{"formula": "NbRhSi", "sg": "Pnma", "case": "crystal structure from r2SCAN, cell edges b, a, c in order of increasing length", "xc": "LAK + Boltzmann transport with a constant relaxation time", "remark": "the same calculation in r2SCAN missed its lab check on Hall coefficients for a constant mean free path; the mean Hall coefficient's sign depends on the scattering that is assumed", "ordinary Hall coefficient for B ∥ a and ω_cτ ≪ 1 at 295 K (R_H < 0 for electrons) [×10⁻¹⁰ m³/C]": -4.06, "weak-field ordinary Hall coefficient at 295 K with the magnetic field along the b axis [×10⁻¹⁰ m³/C]": -1.15, "low-field ordinary Hall coefficient R_H at 295 K for B ∥ c [×10⁻¹⁰ m³/C]": -19.8, "ordinary R_H at 295 K (low-field limit, directional average, negative if electron-like) [×10⁻¹⁰ m³/C]": -8.35}
{"formula": "Heusler InPd2Y", "xc": "r2SCAN + Boltzmann transport with electron-phonon scattering", "remark": "this method missed its lab check on Hall coefficients for a constant mean free path; the lattice has imaginary phonons at 295 K in one or more functionals; may not be converged; the functionals disagree on the Hall coefficient's sign; the phonons aren't converged", "ordinary R_H at 295 K (low-field limit, negative if electron-like) [×10⁻¹⁰ m³/C]": 0.173, "phonon-limited μ_H(295 K) [cm²/Vs]": 0.77}
{"formula": "BaMg2Sn2", "sg": "P4/nmm", "case": "r2SCAN structure", "xc": "PBEsol + Boltzmann transport with a constant mean free path", "remark": "the same calculation in r2SCAN missed its lab check; a component's sign depends on the scattering that is assumed; may not be converged; so anisotropic that a polycrystal's value can lie far from the mean", "ordinary Hall coefficient for B ∥ a and ω_cτ ≪ 1 at 295 K (R_H < 0 for electrons) [×10⁻¹⁰ m³/C]": -16.2, "low-field ordinary Hall coefficient R_H at 295 K for B ∥ c [×10⁻¹⁰ m³/C]": 0.485, "ordinary R_H at 295 K (low-field limit, directional average, negative if electron-like) [×10⁻¹⁰ m³/C]": -10.6}
{"formula": "GeNb3S6", "sg": "P63/mcm", "case": "structure optimized with r2SCAN", "xc": "PBEsol + Boltzmann transport with a constant mean free path", "remark": "the same calculation in r2SCAN missed its lab check; so anisotropic that a polycrystal's value can lie far from the mean", "ordinary Hall coefficient for B ∥ a and ω_cτ ≪ 1 at 295 K (R_H < 0 for electrons) [×10⁻¹⁰ m³/C]": 11.3, "low-field ordinary Hall coefficient R_H at 295 K for B ∥ c [×10⁻¹⁰ m³/C]": 14.5, "ordinary R_H at 295 K (low-field limit, directional average, negative if electron-like) [×10⁻¹⁰ m³/C]": 12.4}
{"formula": "L10 GaTi", "sg": "P4/mmm", "case": "structure optimized with r2SCAN", "xc": "HSE06 + Boltzmann transport with a constant mean free path", "remark": "the same calculation in r2SCAN missed its lab check", "ordinary Hall coefficient for B ∥ a and ω_cτ ≪ 1 at 295 K (R_H < 0 for electrons) [×10⁻¹⁰ m³/C]": -0.583, "low-field ordinary Hall coefficient R_H at 295 K for B ∥ c [×10⁻¹⁰ m³/C]": -0.184, "ordinary R_H at 295 K (low-field limit, directional average, negative if electron-like) [×10⁻¹⁰ m³/C]": -0.450}
{"formula": "Cu4InY", "sg": "F-43m", "case": "structure optimized with r2SCAN", "xc": "r2SCAN + SOC + Boltzmann transport with a constant mean free path", "remark": "the same calculation in r2SCAN missed its lab check; its Fermi surface is small, so slight doping could change this greatly", "ordinary R_H at 295 K (low-field limit, negative if electron-like) [×10⁻¹⁰ m³/C]": -3.98}
{"formula": "In3Ir", "sg": "P42/mnm", "case": "structure optimized with r2SCAN", "xc": "LAK + Boltzmann transport with a constant relaxation time", "remark": "the same calculation in r2SCAN missed its lab check on Hall coefficients for a constant mean free path; the mean Hall coefficient's sign depends on the scattering that is assumed", "ordinary Hall coefficient for B ∥ a and ω_cτ ≪ 1 at 295 K (R_H < 0 for electrons) [×10⁻¹⁰ m³/C]": -2.05, "low-field ordinary Hall coefficient R_H at 295 K for B ∥ c [×10⁻¹⁰ m³/C]": -24.6, "ordinary R_H at 295 K (low-field limit, directional average, negative if electron-like) [×10⁻¹⁰ m³/C]": -9.56}
{"formula": "In2LiPd", "sg": "Fm-3m", "xc": "RPBE + Boltzmann transport with electron-phonon scattering", "remark": "the same calculation in r2SCAN missed its lab check on Hall coefficients for a constant mean free path", "ordinary R_H at 295 K (low-field limit, negative if electron-like) [×10⁻¹⁰ m³/C]": 0.546, "phonon-limited μ_H(295 K) [cm²/Vs]": 5.2}